{"compound": "Ga₂SeS", "space_group": "Pmn2₁", "method": "r2SCAN+D3(BJ)", "computed E_g^dir [eV]": 2.294}